aqueous [Cu(C6H4N3)(H2O)] (linear, singlet, ligand bound by 1 ring N; ligand, in any protonation state: benzotriazole) was studied in ωB97M-V/SMD//B3LYP-D4 with no outer waters, where its ligand ring N–Cu Wiberg bond order equals 0.33 and its Wiberg bond order between Cu and coordinated water equals 0.19. aqueous [Cu(CH2N5)(H2O)] (linear, singlet, ligand bound by 1 ring N; ligand, in any protonation state: 5-aminotetrazolate) was studied in ωB97M-V/SMD//B3LYP-D4 with no outer waters, where its ligand ring N–Cu Wiberg bond order equals 0.32 and its Wiberg bond order between Cu and coordinated water equals 0.19.